formula; space group; system; functional; result
Ba2OTe; R-3m; +1.5% biaxial strain in the (11-20) plane; DFT-PBE; "energy relative to the unstrained cell 1.326 meV/atom; mean in-plane stress, positive in tension 0.499 GPa"
rock-salt CaSe; -; +1.2% uniaxial strain along [111]; DFT-PBEsol; "energy relative to the unstrained cell 0.745 meV/atom; uniaxial stress, positive in tension 0.841 GPa"
intermetallic NbWAl10; P312; -1.5% biaxial strain in the (0001) plane; DFT-PBE; "energy relative to the unstrained cell 5.948 meV/atom; mean in-plane stress, positive in tension -4.099 GPa"
Ta2NbN3 (tantalum niobium nitride); P-6; -1% biaxial strain in the (10-10) plane; DFT-PBEsol; "energy relative to the unstrained cell 4.898 meV/atom; mean in-plane stress, positive in tension -6.630 GPa"